First-principles data

| formula | symmetry | system | method | remark | result |
|---|---|---|---|---|---|
| BaMgAl3 | No. 119 | +1% uniaxial strain along [100] | HSE06 | without LO-TO splitting | highest phonon wavenumber at q = 0 (without LO–TO splitting) 316 1/cm |
| Mn2CoZn | No. 99 | - | HSE06 | - | mean atomic volume 15.4 Å³/atom |
| HfTaNi4Si4 | No. 65 | at 20 GPa | r2SCAN | - | mean atomic volume 11.9 Å³/atom |
| CaHgO2 | No. 194 | - | r2SCAN | without LO-TO splitting | highest phonon wavenumber at q = 0 (without LO–TO splitting) 732 1/cm |
| In2HfCl2Br4 | No. 12 | - | r2SCAN | - | mean atomic volume 31.4 Å³/atom |
| CaLaTeSe | No. 160 | - | r2SCAN | - | calculated electronic band gap 0.00 eV |
| Mg2CdO3 | P-3m1 | -1.6% biaxial strain in the (10-10) plane | LDA | - | calculated min. direct gap 2.426 eV |
| InAl5P6 | No. 21 | on the lattice of InAl5As6 | DD-RSH-CAM | - | calculated electronic band gap 2.57 eV |
| YIn2Al | No. 123 | - | optB88-vdW | - | lowest optical phonon frequency at Γ (imaginary shown as negative) 80.91 1/cm |
| ordered Sb2Se2Te0.5S0.5 | No. 10 | - | MACE-MPA-0+D3(BJ) (machine-learned potential) | - | mean atomic volume 26.6 Å³/atom |
| YInOSe2 | No. 129 | - | LDA | - | lowest optical phonon frequency at Γ (imaginary shown as negative) 26.45 1/cm |
| Pt2P3N | No. 4 | -3% uniaxial strain along [010] | MACE-MPA-0 (machine-learned potential) | without LO-TO splitting | highest phonon wavenumber at q = 0 (without LO–TO splitting) 580 1/cm |